First-principles data

Crystal & Symmetry & Functional & V/N [Å3/atom] \\
\hline
Y2TeSe2 & C2/m & PBEsol & 29.7 \\
Cu$_{2}$PdNi$_{5}$Mg$_{8}$ & P2/m & PBEsol & 14.2 \\